Computed values

Sc4PtAg3 in P4/mmm by PET-OMAD-S (machine-learned potential) -> shear modulus (Hill average) 36.07 GPa, Young's modulus (Hill average) 96.10 GPa, elastic constant C11 125.0 GPa, elastic constant C12 83.68 GPa, elastic constant C13 80.97 GPa, elastic constant C33 117.5 GPa
GeGaBiSe in P3m1, #156, fixed GeGaSbSe cell by r2SCAN+D3(BJ) -> shear modulus (Hill average) 17.81 GPa, Young's modulus (Hill average) 45.41 GPa, elastic constant C11 96.89 GPa, elastic constant C12 27.20 GPa, elastic constant C13 20.55 GPa, elastic constant C33 28.63 GPa
FeCu₂Zn in P4/mmm, #123 by MACE-MPA-0 (machine-learned potential) -> shear modulus (Hill average) 38.91 GPa, Young's modulus (Hill average) 105.0 GPa, highest zone-centre vibration of the computed cell 215.7 cm⁻¹, Poisson's ratio (Hill average) 0.350, longitudinal speed of sound in a polycrystal 4.521 km/s, transverse speed of sound in a polycrystal 2.172 km/s
GeO in Pnma by r2SCAN+rVV10 -> shear modulus (Hill average) 25.51 GPa, Young's modulus (Hill average) 62.81 GPa, Poisson's ratio (Hill average) 0.231